Formula, Symmetry, Case, Method, Remark, Result
V-Mo-Al compound V₂MoAl, "P4₂/mmc, no. 131", "W substitutional on Mo, 25% W", rVV10, -, electronic density of states near the Fermi level (within about 0.4 eV) 1.175 states/eV per atom
Sr₇TaO₈ (strontium tantalum oxide), "I4/mmm, no. 139", far pair, r2SCAN0, "doubtful: the moment doesn't fit the electron count, so bands are partly filled on this k-mesh", computed largest gap near E_F 2.852 eV; computed ε(lowest unoccupied) − ε(highest occupied) 0.000 eV; total magnetic moment per cell 1 Bohr magnetons; largest local spin magnetic moment μ_spin 0.481 Bohr magnetons
Ta4Mo, I4/m, "(100) surface, 14.6 Å film", HSE06, -, electronic density of states near the Fermi level (within about 0.2 eV) 0.775 states/eV per atom
MgGa2SiN4, I-42m, "Cd substituting for Ga, 1 in 10", LDA, -, total magnetic moment per cell 1 Bohr magnetons; largest local spin magnetic moment μ_spin 0.101 Bohr magnetons
Ta-Mo compound Ta₅Mo₄, "I4/mmm, no. 139", "(100) surface, 14.5 Å film", PBEsol, -, surface formation energy 3.71 J/m2
Mn-Fe-Ni compound Mn₂Fe₃Ni₃, "P4mm, no. 99", "Co substitutional on Ni (next to 4 Fe, 4 Mn and 4 Ni), 1 in 12", PBEsol, doubtful, energy of substitution 0.15 eV
Mo-Ir-Cu-Al compound MoIr₄Cu₃Al₄, "C2, no. 5", "(100) surface, 4.1 Å film", r2SCAN+SOC, -, work function φ 4.74 eV
ScPd5Ag2, -, "(100) film, about 8 Å thick ({110} on the underlying tetragonal axes)", r2SCAN, -, electronic density of states near the Fermi level (within about 0.2 eV) 0.469 states/eV per atom
Ba2Ag3Se2S2, I4/mmm, -, rev-vdW-DF2, -, electronic density of states near the Fermi level (within about 0.2 eV) 0.226 states/eV per atom
YSc2Hf3CN5, Cm, -, PBEsol, -, heat of formation -1.87 eV atom⁻¹
Ni-Ag-Cu compound NiAgCu₄, "P-3m1, no. 164", "(10-10) surface, 9.0 Å film", PBEsol, -, electronic density of states near the Fermi level (within about 0.2 eV) 0.543 states/eV per atom
Nb₂Mo₂AlC₃ (niobium molybdenum aluminum carbide), "P6₃/mmc, no. 194", -, r2SCAN, -, electronic density of states near the Fermi level (within about 0.4 eV) 0.447 states/eV per atom